With r²SCAN, we obtain for B1 Sn3 Zr5 (#193) a lattice parameter a of 8.552 Å, a unit-cell edge length c of 5.831 Å, a density of 7.401 g/cm3, an average nearest-neighbor distance of 2.722 Å, a shortest Sn–neighbor distance in the first coordination shell of 2.967 Å and a distance from tin to the furthest atom in its first coordination sphere of 3.711 Å. Calculations on H2 N1 Tl1 (#11) (+0.5% isotropic strain within the (001) plane) with rev-vdW-DF2 yield a cell volume per atom of 14 A^3/atom.